Calculated properties

| compound | case | theory | remark | vertical ionization energy [eV] | adiabatic ionization energy [eV] | adiabatic electron affinity [eV] | anion vertical detachment energy [eV] |
|---|---|---|---|---|---|---|---|
| gaseous GaH3(NCMe) | name: (acetonitrile)trihydridogallium | CCSD(T)//ωB97X-D3(BJ) | not checked against measurements | 9.82 | 8.75 | 0.19 | 1.57 |
| gaseous B(NCO)3 | name: tris(isocyanato)borane | ωB97M-V//ωB97X-D3(BJ) | not checked against measurements | 11.48 | 10.92 | 0.50 | 1.34 |